When a neutral C interstitial in LaScNi2Sn2 (C2/m) (24-atom cell, from the pure elements) is calculated with SevenNet-l3i5 (machine-learned potential), the formation energy E$_{f}$ is 1.47 eV.